{"compound": "IrAg7", "space_group": "Fm-3m", "system": "under biaxial strain of +3% in the (001) plane", "method": "CHGNet 0.3.0 (machine-learned potential)", "remark": "without LO-TO splitting", "top optical phonon [cm-1]": 167}
{"compound": "KCd2InSe4", "space_group": "I-42m", "system": "under biaxial strain of +2% in the (001) plane", "method": "HSE06", "remark": "doubtful: it relaxed to a cell whose proportions differ from the given one's by over 8%; without LO-TO splitting", "top optical phonon [cm-1]": 213}
{"compound": "Mg6GeO8", "space_group": "Fm-3m", "method": "r2SCAN", "remark": "without LO-TO splitting", "top optical phonon [cm-1]": 632}
{"compound": "Ba2CuO2F2", "space_group": "I4/mmm", "system": "shear strain of +5.4% between the [110] and [001] directions", "method": "HSE06", "remark": "without LO-TO splitting", "top optical phonon [cm-1]": 519}
{"compound": "ZrS3", "space_group": "P21/m", "system": "+1.5% uniaxial strain along [100]", "method": "rev-vdW-DF2", "remark": "without LO-TO splitting", "top optical phonon [cm-1]": 505, "experiment": "unstrained ZrS3 (P21/m): highest zone-centre phonon 529 cm⁻¹ (298 K, Ag mode, Raman)"}
{"compound": "Ti4InAl", "space_group": "P-6m2", "method": "PBEsol", "remark": "without LO-TO splitting", "top optical phonon [cm-1]": 326}
{"compound": "PF5", "space_group": "P63/mmc", "system": "at 0.5 GPa", "method": "HSE06+D3", "remark": "without LO-TO splitting", "top optical phonon [cm-1]": 1010}
{"compound": "Ti2RhAl5", "space_group": "Cmmm", "method": "PET-MAD-S 1.6 (machine-learned potential)", "remark": "without LO-TO splitting", "top optical phonon [cm-1]": 380}